DFT results

compound	symmetry	system	theory	remark	result
IrO2	P42/mnm	N substituting for O, 1 in 16	PBE	-	average DOS within approximately ±0.4 eV of the Fermi level 0.443 states/eV per atom
Al3Pd4Si	R3, rhombohedral	neutral Pd vacancy (V_Pd) (next to 5 Al, 6 Pd and 2 Si), cell size N_atoms = 32	PBE	doubtful	average DOS within approximately ±0.4 eV of the Fermi level 0.218 states/eV per atom
CdGe2Li2Si	R3m, rhombohedral	Li-site Pb (Pb_Li) (site 2 of 2), 1 of 8 replaced	optB88-vdW	-	average DOS within approximately ±0.4 eV of the Fermi level 0.271 states/eV per atom
IrO8Ru2Ti	Cmm2, orthorhombic	neutral Ru vacancy (V_Ru) (site 1 of 2), cell size N_atoms = 24	LAK	-	average DOS within approximately ±0.4 eV of the Fermi level 0.568 states/eV per atom
nickel monoaluminide	R-3m, rhombohedral	Ni-site Pt (Pt_Ni), +1.6% biaxial strain in the (0001) plane (cubic {111}), 1 in 16 substituted	r²SCAN+rVV10	-	average DOS within approximately ±0.4 eV of the Fermi level 0.438 states/eV per atom
C2MgY2	P-6m2, hexagonal	Mg-site Au (Au_Mg), 1 of 7 replaced	PBEsol	doubtful: the average over energy may be far from the value at the Fermi level itself, and can even change the other way	average DOS within approximately ±0.4 eV of the Fermi level 0.318 states/eV per atom
Cu3Ti-type Cu3Sn	-	-	PBEsol	-	average DOS within approximately ±0.4 eV of the Fermi level 0.264 states/eV per atom
NbMoSe4	P-6m2	neutral Mo-on-Nb antisite, 24-atom cell	SCAN	doubtful	average DOS within approximately ±0.4 eV of the Fermi level 0.278 states/eV per atom
C3GeSi4	Pm, monoclinic	C-site B (B_C) (site 3 of 3), B doping level: 16.7%	PBEsol	-	average DOS within approximately ±0.4 eV of the Fermi level 0.082 states/eV per atom
SnPt2Se6	R-3	neutral Se-on-Sn antisite, 36-atom cell	PBE+D3(BJ)	-	average DOS within approximately ±0.4 eV of the Fermi level 0.215 states/eV per atom
NbS2Se2Ta	P3m1, trigonal	-	SCAN	doubtful	average DOS within approximately ±0.4 eV of the Fermi level 0.638 states/eV per atom
ordered Ge0.4Sn0.6	C2/m, monoclinic	-	revPBE+D3(BJ)	-	average DOS within approximately ±0.4 eV of the Fermi level 0.072 states/eV per atom
CMoNTa	P-6m2, hexagonal	-	WC	-	average DOS within approximately ±0.4 eV of the Fermi level 0.436 states/eV per atom
Ta2Nb2AsP3	C2	Hf substituting for Nb (site 1 of 2), 25% Hf	vdW-DF-cx	doubtful	average DOS within approximately ±0.4 eV of the Fermi level 0.319 states/eV per atom
La5Sn3	P6_3/mcm, hexagonal	Sn-site Ga (Ga_Sn), Ga doping level: 8.33%	r2SCAN	-	average DOS within approximately ±0.4 eV of the Fermi level 0.902 states/eV per atom
CMo3P2	R32, rhombohedral	-	PBEsol	-	average DOS within approximately ±0.4 eV of the Fermi level 0.429 states/eV per atom; G_VRH 143.8 GPa; VRH-averaged elastic modulus E 366.0 GPa; elastic stiffness constant C11 398.9 GPa; elastic stiffness constant C12 170.1 GPa; elastic stiffness constant C13 193.9 GPa